compound & space group & method & result \\
\hline
BaLu2S4 & Pnma, orthorhombic & r2SCAN + SOC & magnitude of the valence-band spin splitting 0.00 meV; linear spin-splitting coefficient for holes 0.00 eV Å; conduction-band spin splitting 0.00 meV; coefficient α of the linear-in-k spin splitting in the conduction band 0.00 eV Å \\
SrSi6N8 & Imm2, orthorhombic & r2SCAN + SOC & magnitude of the valence-band spin splitting 0.00 meV; conduction-band spin splitting 0.00 meV \\
Sr2SiO3Cl2 & I4/m & r2SCAN + SOC & magnitude of the valence-band spin splitting 0.00 meV; linear spin-splitting coefficient for holes 0.00 eV Å; conduction-band spin splitting 0.00 meV; coefficient α of the linear-in-k spin splitting in the conduction band 0.00 eV Å \\
NaHSe2 & P1, triclinic & r2SCAN + SOC & magnitude of the valence-band spin splitting 15 meV; conduction-band spin splitting 3 meV; coefficient α of the linear-in-k spin splitting in the conduction band 0.09 eV Å \\